Calculated properties

Ta9ZnPd26 [I4/mmm] was studied in rev-vdW-DF2, where its density of states within about 0.4 eV of the Fermi level equals 0.412 states/eV per atom.
Within r2SCAN, Pd3Au3Ag3In5Sn [R3] is found to have a density of states within about 0.4 eV of the Fermi level of 0.354 states/eV per atom.
Within r2SCAN, HfNbZn2 [P4/mmm] is found to have a density of states within about 0.4 eV of the Fermi level of 0.570 states/eV per atom.
Cl substituting for C in Hf4TiC2N3 [Immm] (1 in 6) was studied in SOGGA, where its density of states within about 0.4 eV of the Fermi level equals 0.334 states/eV per atom.